DFT results

Compound	Case	Method	Remark	Energy of solution of rock-salt SrO with formation of monoclinic HfO₂ [eV per Sr]	Magnitude of the doping-induced change in the vacuum-level step [eV]
freestanding Hf₀.₅Zr₀.₅O₂ membrane with (001) faces and 6 cation layers, derived from the antipolar orthorhombic Pbca polymorph	indexed on a 10.0 × 5.2 × 5.1 Å cell, Hf/Zr in alternating planes, bare, 1 Sr_Hf + 1 V_O per 53 Å² cell, dopants in the middle layers	r2SCAN+rVV10	not checked against measurements; the doped film is only metastable; includes a rearrangement of a face	1.118	0.26